Computed values

compound; space group; method; remark; transverse speed of sound in a polycrystal [km/s]; elastic Debye temperature [K]
Sr₃SSe₂; Immm, no. 71; r²SCAN; -; 2.739; 291.1
SnPb₃Te₄; Pm-3m, no. 221; rVV10+SOC; -; 1.745; 176.2
SrCaSn2TeS3; Pm; PET-OMat-S (machine-learned potential); -; 2.024; 217.8
Ag2H6N2IBr; Pm; PET-MAD-S 1.6 (machine-learned potential); -; 1.075; 143.5
HgZn₃SeTe₂S; Pm, no. 6; PET-OMat-S (machine-learned potential); -; 1.941; 214.9
Al₇AsSb₆; R3m, no. 160; PBEsol; -; 2.673; 290.8
Pd₁₀CoNi; I4/mmm, no. 139; PBEsol; -; 2.476; 343.9
V₃Fe₅; R32, no. 155; PBEsol; doubtful; 3.737; 552.9
NbCo₅; P-62m, no. 189; PBEsol; -; 3.320; 493.6
Ta₂NbPd₆Al₃; Cmmm, no. 65; PET-OMAD-S (machine-learned potential); -; 2.517; 341.8
ordered CrSn₀.₅Ge₁.₅; Amm2, no. 38; HSE06; -; 3.575; 480.6
Cs₂Li₄Br₅Cl; I-42m, no. 121; PET-OMAD-S (machine-learned potential); -; 1.528; 167.3
ordered Ga₀.₈Al₀.₂P; I-4, no. 82; PBEsol; -; 3.681; 446.8
Sr4Br7Cl; P-43m; PET-OMAD-S (machine-learned potential); -; 1.584; 167.4
Cd₄BeTe₅; Imm2, no. 44; PBEsol; -; 1.705; 180.5
Cs₃Tl₂InO₆; C2/m, no. 12; PBEsol; -; 2.001; 257.2
Pt2Cu5Ni; I4/mmm; EAM (force field); -; 2.029; 299.0
MoW3O8; Pm-3m; PBEsol; -; 3.973; 613.1
InAlB2N4; Pm; PBEsol; -; 4.978; 794.0
La₂C₂N₄IBr; Pm, no. 6; PET-OMat-S (machine-learned potential); -; 2.543; 321.7
LiTl₄Br₃I₂; C2/m, no. 12; PBEsol; -; 1.032; 105.2
ordered InTe₀.₅S₀.₅; Pmn2₁, no. 31; PBEsol; -; 1.725; 189.2
Sn₃Ge₂Si₇; Cm, no. 8; PBEsol; -; 3.042; 351.8
Li2SiSSe2; Cmc21; PBEsol; -; 2.025; 243.9